We ran rev-vdW-DF2 on CF₂ on the bare palladium (111) surface (adsorbed without dissociation, 0.95/nm²) and found that its shortest interfacial C-Pd bond, adsorbate C to substrate Pd is 2.02 Å.